{"compound": "Th3CoBe2Al3", "space_group": "P-62m", "method": "r2SCAN", "ρ(300 K) [uOhm cm]": 89.4}
{"compound": "trigonal Se1 Te1 Zr1", "space_group": "P3m1", "method": "rev-vdW-DF2", "ΔE_f [eV/atom]": -1.13}
{"compound": "hexagonal Ba1 Sn4", "space_group": "P6/mmm", "method": "r2SCAN", "ΔE_f [eV/atom]": -0.34}
{"compound": "Bi3TeCl7", "space_group": "P3m1", "method": "HSE06+D3", "net magnetization [μB/atom]": 0.00}
{"compound": "AgYTe2", "space_group": "P-421m", "method": "PBE", "cell volume per atom [Å³ per atom]": 30.0}
{"compound": "trigonal Ag2 Br6 Zr1", "space_group": "P3̄1c", "method": "r²SCAN+rVV10", "ρ [g cm⁻³]": 5.12, "formation energy ΔE_cp relative to the most competing phases [meV/atom]": 16, "atomisation energy per atom [eV/atom]": 3.41}
{"compound": "hexagonal P1 Sb3 Zr5", "space_group": "P6₃/mcm", "method": "r2SCAN", "ΔE_f [eV/atom]": -1.01}
{"compound": "spinel CuRh2S4", "space_group": "Fd-3m", "method": "anisotropic Eliashberg theory in r²SCAN", "r2SCAN superconducting critical temperature from the anisotropic Eliashberg equations [K]": 3.2, "lab value": "superconducting temperature = 4.8 K"}